DFT results

We ran r2SCAN+rVV10 on Pd3 Te4 V1 (space group P-43m) and found that its Fermi-level DOS projected onto Pd 4d orbitals (per eV per Pd atom) is 0.52, its Fermi-level DOS projected onto V 3d orbitals (per eV per V atom) is 0.96, its Fermi-level DOS projected onto Te 5s orbitals (per eV per Te atom) is 0.008 and its Fermi-level DOS projected onto Te 5p orbitals (per eV per Te atom) is 0.68.
When In1 Mg4 Pt2 Si1 (space group P-6m2) is calculated with r2SCAN, the Fermi-level DOS projected onto Pt 5d orbitals (per eV per Pt atom) is 0.10, the Fermi-level DOS projected onto In 5s orbitals (per eV per In atom) is 0.043, the Fermi-level DOS projected onto In 5p orbitals (per eV per In atom) is 0.33 and the Fermi-level DOS projected onto Si 3p orbitals (per eV per Si atom) is 0.26.
When NiPt2B (space group Pnma) is calculated with r2SCAN, the Fermi-level DOS projected onto Ni 3d orbitals (per eV per Ni atom) is 1.19, the Fermi-level DOS projected onto Pt 5d orbitals (per eV per Pt atom) is 0.40 and the Fermi-level DOS projected onto B 2p orbitals (per eV per B atom) is 0.15.
We ran r2SCAN+rVV10 on P2 S8 Yb3 (space group P-3m1) and found that its Fermi-level DOS projected onto Yb 5d orbitals (per eV per Yb atom) is 0.012, its Fermi-level DOS projected onto Yb 4f orbitals (per eV per Yb atom) is 2.13, its Fermi-level DOS projected onto P 3p orbitals (per eV per P atom) is 0.003 and its Fermi-level DOS projected onto S 3p orbitals (per eV per S atom) is 0.012.
When Rh5Ge7 (space group I4mm) is calculated with r2SCAN, the Fermi-level DOS projected onto Rh 4d orbitals (per eV per Rh atom) is 0.46, the Fermi-level DOS projected onto Ge 4s orbitals (per eV per Ge atom) is 0.084 and the Fermi-level DOS projected onto Ge 4p orbitals (per eV per Ge atom) is 0.30.
When Al4 La2 Pd3 Sn1 (space group P-4m2) is calculated with r2SCAN, the Fermi-level DOS projected onto La 5d orbitals (per eV per La atom) is 1.05, the Fermi-level DOS projected onto La 4f orbitals (per eV per La atom) is 0.079, the Fermi-level DOS projected onto Pd 4d orbitals (per eV per Pd atom) is 0.21, the Fermi-level DOS projected onto Al 3p orbitals (per eV per Al atom) is 0.53, the Fermi-level DOS projected onto Sn 5s orbitals (per eV per Sn atom) is 0.035 and the Fermi-level DOS projected onto Sn 5p orbitals (per eV per Sn atom) is 0.21.
When Co1 Ni3 Ti8 (space group P4/mmm) is calculated with r2SCAN, the Fermi-level DOS projected onto Ti 3d orbitals (per eV per Ti atom) is 0.66, the Fermi-level DOS projected onto Co 3d orbitals (per eV per Co atom) is 0.31 and the Fermi-level DOS projected onto Ni 3d orbitals (per eV per Ni atom) is 0.44.
When Mg1 Pd1 Zn2 (space group Pmmn) is calculated with r2SCAN, the Fermi-level DOS projected onto Pd 4d orbitals (per eV per Pd atom) is 0.16 and the Fermi-level DOS projected onto Zn 3d orbitals (per eV per Zn atom) is 0.005.